Computed values

Crystal & Symmetry & Case & Method & Remark & Calculated energy band gap [eV] & lab value \\
\hline
ordered MgS$_{0.25}$Se$_{0.25}$Te$_{0.5}$ & Imm2 & - & HSE06@PBE & - & 1.66 & - \\
ordered Sc$_{0.5}$In$_{0.5}$N & R-3m & -0.75% uniaxial strain along [0001] & HSE03 & - & 2.96 & - \\
Ag$_5$Cu$_2$Al$_5$ & P3m1 & +4.5% shear strain between [1-100] and [11-20] & optB88-vdW & - & 0.00 & - \\
SiAsCl & Ima2 & at 0.5 GPa & PBE+D2 & - & 0.94 & - \\
VReS4 & - & isolated sheet & HSE06 & - & 1.70 & - \\
lithium fluoride & Fm-3m & +1% biaxial strain in the (001) plane, other dimensions held & HSE06@PBE & - & 10.84 & unstrained LiF (NaCl structure, Fm-3m): band gap = 13.6 eV \\
TaAl$_2$ & P6$_2$22 & at 16 GPa & PBEsol & - & 0.00 & - \\
CsCl-type CsH & Pm-3m & - & GW (G0W0 from PBE) & - & 4.39 & CsH (Fm-3m): band gap = 4.4 eV (at zero pressure) \\
ordered W$_{0.5}$Mo$_{0.5}$Te$_2$ & - & two-dimensional (2D) nanosheet, +1.6% biaxial strain in its plane & RPBE & doubtful: the k-points may have missed a band edge, or a crossing of bands & 0.92 & - \\
Pb$_3$Zr$_2$SnO$_9$ & P4/mmm & at 3 GPa & HSE06@PBE & - & 3.56 & - \\
Zn6S4TeSe & R3 & - & HSE06@PBE & - & 2.51 & - \\
Ru3Ir2Co & P-3m1 & -0.75% uniaxial strain along [0001] & r2SCAN & - & 0.00 & - \\
PbAlAsSe & P4/mmm & on the lattice of SnAlAsSe & r2SCAN & - & 0.00 & - \\
InAl$_4$GaN$_6$ & P3m1 & +3% biaxial strain in the (10-10) plane, other dimensions held & LDA & - & 1.22 & - \\
BC$_2$N & Pmm2 & -2.25% biaxial strain in the (100) plane, other dimensions held & PBEsol & - & 1.60 & unstrained BC2N (phase not stated): band gap = 2.0 eV \\
WMo$_2$Si$_6$ & C222 & -0.8% uniaxial strain along [001] & PBE0 & - & 1.07 & - \\
Ga3Sc2InN6 & P3m1 & - & HSE06 & - & 1.81 & - \\
YBiTe$_3$ & R3m & +1.6% biaxial strain in the (0001) plane & HSE06@PBE & - & 1.12 & - \\
PbGeSi$_4$N$_8$ & R3m & - & GFN1-xTB (tight binding) & - & 1.82 & - \\
hexagonal boron nitride & - & -0.5% biaxial strain in the (0001) plane & HSE06@PBE & - & 4.86 & unstrained BN (hexagonal, P63/mmc): band gap = 6.4 eV (approximate) \\
Li2N2S3O3 & C2 & - & PBE & - & 0.36 & - \\
ordered TaReS$_{2.5}$Se$_{1.5}$ & Pm & - & PBE+D3(BJ) & - & 0.53 & - \\
YSeH & P-6m2 & +1.5% biaxial strain in the (0001) plane & PBE & - & 1.33 & - \\
chalcopyrite CdSnP2 & I-42d & - & HSE06@PBE & - & 1.05 & band gap = 1.17 eV (chalcopyrite, direct, lowest interband transition A) \\